First-principles data

According to r2SCAN meta-GGA, orthorhombic cobalt phosphide Co<sub>3</sub>P(130) (space group Cmcm) has an E<sub>vac</sub> − E<sub>F</sub> of 4.24 eV.

According to r2SCAN+rVV10, trigonal bismuth nickel telluride BiNi<sub>2</sub>Te<sub>3</sub>(0001) (space group P-3m1) (no spin) has an E<sub>vac</sub> − E<sub>F</sub> of 4.36 eV.

At the DFT (PBEsol) level, cubic intermetallic Ti<sub>2</sub>WRe(210) (space group Fm-3m) shows an E<sub>vac</sub> − E<sub>F</sub> of 4.12 eV.

According to r2SCAN meta-GGA, cubic niobium tin germanide Nb<sub>12</sub>SnGe<sub>3</sub>(111) (space group Fm-3) has an E<sub>vac</sub> − E<sub>F</sub> of 3.88 eV.

According to r2SCAN meta-GGA, the (710) surface of Sr3La4C14 (space group Immm) has an E<sub>vac</sub> − E<sub>F</sub> of 2.26 eV.

According to r2SCAN meta-GGA, trigonal intermetallic Zr<sub>3</sub>Ni<sub>2</sub>CuSn<sub>3</sub>(11-20) (space group P3m1) (no spin) has an E<sub>vac</sub> − E<sub>F</sub> of 4.26 eV.

At the r2SCAN meta-GGA level, monoclinic Ti<sub>3</sub>CN(131) (space group C2/m) shows an E<sub>vac</sub> − E<sub>F</sub> of 3.63 eV.

At the r2SCAN meta-GGA level, orthorhombic intermetallic CaRhIn<sub>2</sub>(010) (space group Cmcm) shows an E<sub>vac</sub> − E<sub>F</sub> of 2.81 eV.